First-principles data

| compound | case | theory | alloy formation energy referenced to the corresponding In₅GaTe₂Se₄ and Al₅GaTe₂Se₄ sheets [meV atom⁻¹] |
|---|---|---|---|
| GaInAl₄Te₂Se₄ | 2D form | MACE-MPA-0 (machine-learned potential) | 3.917 |